Compound	Case	Theory	Remark	log10 of the ZPE-corrected forward rate constant in s⁻¹ at 125 °C	log10 of the ZPE-corrected forward rate constant in s⁻¹ at 400 °C
model 3 of an O vacancy near the interface of SiO2 on polar 4H-SiC faces	1.9 Å into the amorphous SiO2 from interface 1, the Si face, (0001), of 4H-SiC against SiO2, total charge 0, reaction: Si-Si + H2 → Si-H + H-Si	HISS + transition-state theory with a kT/h prefactor	one path at one site in one model; the reactants have a lower arrangement; not checked against measurements	-11.9	-1.5
regular O atom near the interface of SiO2 on Si0.5Ge0.5(001) strained to Si	0.5 Å into the amorphous SiO2 from interface 1, total charge +1, reaction: H in a bond of the channel → H on the interface's O	HSE06 + transition-state theory with a kT/h prefactor	one path at one site in one model; the reactants have a lower arrangement; not checked against measurements	-4.5	2.8
SiO2/Si(001) interface	Si dangling bond (backed by three Si, a centre of the Pb family) near the interface, 0.9 Å into the Si from interface 1, total charge 0, reaction: Si• + H2 → Si-H + H	HISS + transition-state theory with a kT/h prefactor	one path at one site in one model; the released atom ends up bonded, not free; the same calculation in HSE06 missed its lab check	5.9	9.0